Calculated properties

Task: estimate the r2SCAN+rVV10 result for SnCdAg₂SeS₃ [Pc].
Answer: density 5.16 g/cm³, energy above competing phases 17 meV/atom and cohesive energy 3.31 eV/atom

Q: What does r2SCAN meta-GGA give for Cu₄Th₃Si₄ [Immm]?
A: The density is 8.69 g/cm³, the energy above competing phases is -27 meV/atom, the cohesive energy is 5.40 eV/atom and the states at Fermi level is 0.49 per eV per atom.

Q: What does DD-r2SCANH with spin-orbit coupling give for Zn₃MgS₄ [P4̄3m]?
A: The excess of the least direct gap over the band gap by DD-r2SCANH is 0.00 eV.

Q: What does r2SCAN+rVV10 give for InZr₃(101) [P4/mmm]?
A: The surface energy is 1.81 J/m².

Q: What does r2SCAN+rVV10 give for Zn₂CaP₂ [P3̄m1]?
A: The lattice thermal conductivity in its best direction at 300 K by the Boltzmann equation in r2SCAN is 7.99 W/(m K).

Q: What does r2SCAN+rVV10 give for Y₃N₂ [R3̄m]?
A: The bulk modulus is 103 GPa.

Task: estimate the r2SCAN meta-GGA result for CoFe₁₄Ge [Cmmm].
Answer: shear modulus 75 GPa and Young's modulus 196 GPa

Q: What does r2SCAN meta-GGA give for Al₂Zn₂S₅ [P2₁]?
A: The electronic permittivity by r2SCAN is 4.83.